Computed values

crystal & symmetry & functional & average interband ε₂ between 800 and 2500 nm \\
\hline
CaScZrPt$_2$ & #119 & r2SCAN meta-GGA & 26 \\
Sc$_2$ZrRh$_3$Si$_3$ & #38 & r2SCAN meta-GGA & 24 \\
Mn$_4$CoRu & #65 & r2SCAN meta-GGA & 31 \\
Hf$_2$Al$_3$ & #43 & r2SCAN meta-GGA & 27 \\
Ca$_3$IrAl$_3$Ge$_2$ & #189 & r2SCAN meta-GGA & 14 \\
YTi$_2$Pt$_9$ & #123 & r2SCAN meta-GGA & 31 \\
Hf$_2$CuGe$_4$ & #63 & r2SCAN meta-GGA & 39 \\
Y4GeS3 & I4/mmm & r2SCAN meta-GGA & 5.5 \\
Ti3Ru2 & P4/mmm & r2SCAN meta-GGA & 33 \\
LaCrC & #129 & r2SCAN+rVV10 & 22 \\
SrCaCuTe$_3$ & #63 & r2SCAN+rVV10 & 9.4 \\
Ti$_5$Sn$_3$N & #193 & r2SCAN meta-GGA & 30 \\
ZrVIr & Imma & r2SCAN meta-GGA & 41 \\
Sc$_5$CAs$_2$ & #55 & r2SCAN meta-GGA & 24 \\
Y$_4$PtIn$_3$ & #123 & r2SCAN meta-GGA & 32 \\
Ti$_4$PS$_5$ & #12 & r2SCAN meta-GGA & 16 \\
Zr$_3$Ga$_5$ & #63 & r2SCAN meta-GGA & 32 \\
Y$_2$Cu$_3$InGa$_4$ & #115 & r2SCAN meta-GGA & 28 \\
LaIrCd & #63 & r2SCAN meta-GGA & 35 \\
NiPd$_3$Si$_4$ & #11 & r2SCAN meta-GGA & 19 \\
CaPdCuP$_2$ & #119 & r2SCAN meta-GGA & 7.0 \\
La$_4$SnPTe$_2$ & #10 & r2SCAN+rVV10 & 5.1 \\
ScPtCu$_2$ & #139 & r2SCAN meta-GGA & 9.0 \\
ScZrRuZn & #99 & r2SCAN meta-GGA & 20 \\